First-principles data

(010)-oriented InAl2GaAs3Sb surface in Cm, 10.4 Å film / DFT-r2SCAN / EA 4.16 eV
(110)-oriented zinc blende scandium mononitride surface in F-43m, 8.6 Å film / DFT-PBEsol / calculated lowest direct band-gap energy E_dir 1.779 eV [expt.: bulk ScN (rock-salt, Fm-3m): smallest direct gap 2.1 eV]
(001)-oriented Sr2MnO4 surface in I4/mmm, 18.8 Å film / AM05 (remark: not the ground state; doubtful) / work function 2.73 eV
CaZn3Cu2 in P6/mmm / revPBE (remark: doubtful: it includes the strain energy of another functional's geometry) / formation enthalpy -0.19 eV atom⁻¹
(100)-oriented CaCo2P2 surface in I4/mmm, 3.8 Å film / DFT-PBEsol / avg. NN distance r_NN 2.260 angstrom / z_max − z_min of the slab's atomic positions 2.105 angstrom / shortest interatomic distance 2.135 angstrom
(100)-oriented InGa2As3 surface in I-4m2, 6.2 Å film / DFT-r2SCAN / ionization energy 5.10 eV
AuSn4 in Ccce / PET-MAD-S 1.6 (machine-learned potential) / formation enthalpy 0.03 eV atom⁻¹ [expt.: AuSn4 (phase not stated): formation enthalpy -9.25 kcal/mol (298.15 K)]
(11-20)-oriented CuPt-ordered Ga2AsSb surface, 4.2 Å film / DFT-PBE / avg. NN distance r_NN 2.493 angstrom / z_max − z_min of the slab's atomic positions 2.928 angstrom / shortest interatomic distance 2.436 angstrom
trigonal tellurium, substitutional Bi, 1 in 27 / DFT-PBE (remark: doubtful: it includes the strain energy of another functional's geometry) / substitution energy E_sub -0.16 eV
(010)-oriented InGa4P3As2 surface in Cm, 5.9 Å film / DFT (LDA) / EA 5.02 eV
(11-20)-oriented Al2NP surface in P3m1, 7.0 Å film / DFT-PBE / EA 3.79 eV
(11-20)-oriented LiYNCl surface in R3m, 7.0 Å film / DFT-PBE / EA 1.75 eV